Simulation summary

[HSE06 on r2SCAN geometries] non-crystalline InGaZnO4 formed by cooling at 3 kelvin per picosecond, O atom (bonded to 1 In, 1 Ga and 2 Zn; 2.85 Å from the defect) at an O vacancy (charge +2; the missing O was bonded to 3 Ga; nearest metals Ga at 1.7 Å, Ga at 2.1 Å, Ga at 2.7 Å, Ga at 2.7 Å and In at 3.3 Å) (remark: such values missed their lab check; a learned potential made the glass; includes a lasting rearrangement of the glass): oxygen-17 quadrupolar coupling C_Q = -2.65 MHz
[DFT (r2SCAN)] amorphous In-Ga-Zn oxide (In:Ga:Zn = 10:1:1), O atom (bonded to 2 Ga and 1 Zn; 2.21 Å from the defect) at interstitial H (charge -1; as a hydroxyl; nearest metals Ga at 2.4 Å, In at 2.4 Å, Zn at 2.6 Å, In at 2.8 Å and In at 3.1 Å) (remark: such values missed their lab check; a learned potential made the glass; metals trap two of the electrons, and in HSE06 such forms are almost never as stable as charge +1; includes a lasting rearrangement of the glass): oxygen-17 quadrupolar coupling C_Q = 4.43 MHz, asymmetry parameter η of the electric field gradient tensor = 0.27